Computed values

## monoclinic C20H12CuN2O4 (space group C2/c)
r²SCAN+rVV10 shifted to the HSE06 gap results
refractive index at 589 nm (at 38° from a): 1.68
refractive index at 589 nm (along b): 1.89
refractive index at 589 nm (at 39° from c): 2.10

## tetragonal FrNaCdS2 (space group I-4m2)
r²SCAN+rVV10 shifted to the HSE06 gap results
refractive index at 589 nm (across c): 2.25
refractive index at 589 nm (along c): 2.21

## BaCuZnF7 (space group P21/c)
r²SCAN shifted to the HSE06 gap results
refractive index at 589 nm (at 28° from a): 1.70
refractive index at 589 nm (along b): 1.71
refractive index at 589 nm (at 31° from c): 1.73

## orthorhombic SrV3O7 (space group Pnma)
r²SCAN+U shifted to the HSE06 gap results
refractive index at 589 nm (along a): 2.10
refractive index at 589 nm (along b): 1.91
refractive index at 589 nm (along c): 1.86

## rhombohedral CuMgF6 (space group R-3)
r²SCAN shifted to the HSE06 gap results
refractive index at 589 nm (across c): 2.69
refractive index at 589 nm (along c): 3.13

## Cs2CuAuI6 (space group I4/mmm)
r²SCAN+rVV10 shifted to the HSE06 gap results
refractive index at 589 nm (across c): 1.50
refractive index at 589 nm (along c): 2.43

## triclinic V2Te2O7F2 (space group P-1)
r²SCAN+U+rVV10 shifted to the HSE06 gap results
refractive index at 589 nm (at 37° from b): 1.97
refractive index at 589 nm (at 46° from c): 2.05
refractive index at 589 nm (at 54° from c): 2.24

## monoclinic K2Ca2OsO6 (space group C2/m)
r²SCAN shifted to the HSE06 gap results
refractive index at 589 nm (along b): 1.12
refractive index at 589 nm (at 18° from a): 1.82
refractive index at 589 nm (at 35° from c): 2.01